Calculated properties

A-type La2O3, selenium replacing oxygen, lattice site of multiplicity 1 and Wyckoff letter a, bonded to 6 La and 6 O, bond lengths averaging 2.94 Å | hybrid DFT (HSE06) (remark: not converged with the cell's size; r2SCAN misplaces the host's 4f levels; the host's gap may be too narrow) | acceptor ionization energy (-/0) 4.93 eV | E_c − ε(-/0) 0.34 eV
rutile O2Sn, gallium replacing tin | hybrid DFT (HSE06) (remark: a charge may not be stable; the carriers may be the host's own; the host's gap may be too narrow; not checked against measurements) | ε(0/+) − E_v 0.49 eV | donor ionization energy (0/+) 2.37 eV
Co on Mo's site in free-standing monolayer 2H-MoTe2 | r2SCAN+rVV10 + spin-orbit coupling (remark: such values missed their lab check) | acceptor ionization energy (-/0) 0.78 eV | E_c − ε(-/0) 0.26 eV | (0/-1) charge transition level relative to the vacuum level -4.17 eV | ε(2-/-) − E_v 1.42 eV | E_c − ε(2-/-) -0.38 eV | (-1/-2) charge transition level relative to the vacuum level -3.52 eV
N2OSi2 (space group Cmc2_1), chlorine replacing nitrogen | DD-RSH-CAM (remark: the host's gap may be too wide) | ε(0/2+) − E_v 3.79 eV | E_c − ε(0/2+) 4.32 eV
Al2MgO4 spinel (space group Fd-3m), hafnium replacing aluminum | hybrid DFT (HSE06) (remark: spin-orbit coupling matters here, and is left out; less sure for a partly filled d or f shell; a lower state may be missing; the host's gap may be too narrow; this method missed its lab check) | ε(0/+) − E_v 6.30 eV | donor ionization energy (0/+) 0.88 eV | acceptor ionization energy (-/0) 6.96 eV | E_c − ε(-/0) 0.22 eV
fluorite CaF2, arsenic replacing fluorine | hybrid DFT (HSE06) (remark: the host's gap may be too narrow) | ε(2-/-) − E_v 7.05 eV | E_c − ε(2-/-) 2.39 eV
extra Cu atom in OSG (SiCOH) with a CH3:Si ratio of 1:3, cell average, taking the minimum-energy configuration from each cell | PBEsol on r2SCAN geometries (remark: not checked against measurements; the glass is a bond-switching model; inside a band) | ε(+/2+) − E_v -0.42 eV
Ni-for-Mo substitution in a freestanding 2H-phase MoS2 monolayer | r2SCAN+rVV10 + spin-orbit coupling (remark: such values missed their lab check) | ε(2-/-) − E_v 2.18 eV | E_c − ε(2-/-) -0.45 eV | (-1/-2) charge transition level relative to the vacuum level -3.94 eV
an extra Cd atom in fluorosilicate glass (SiOF) with 7% F, mean over cells' lowest sites | PBEsol on r2SCAN geometries (remark: not checked against measurements; the glass is a bond-switching model) | ε(+/2+) − E_v 1.63 eV | ε(0/+) − E_v 2.14 eV
rutile (O2Ti), tungsten at an interstitial site | r2SCAN with HSE06 band edges (remark: a lower state may be missing; the guest may have taken a host atom's site; spin-orbit coupling matters here, and is left out; less sure for a partly filled d or f shell; an unsure finite-size correction; the host's gap is unsure) | ε(4+/6+) − E_v 2.66 eV | E_c − ε(4+/6+) 0.72 eV
low quartz (O2Si), palladium replacing silicon, total magnetization (μB): 2 for q = 0, 1 for q = -1, metastable minimum for q = -1 | DD-r2SCAN (remark: the spin is unsure; a lower state was found) | acceptor ionization energy (-/0) 4.25 eV | E_c − ε(-/0) 6.33 eV
Co atom inserted into amorphous SiO2, cell average, taking the minimum-energy configuration from each cell | r2SCAN+rVV10 on r2SCAN geometries (remark: not checked against measurements; a learned potential made the glass; charge or spin leaves the guest in some cells; inside a band) | ε(2+/3+) − E_v -1.14 eV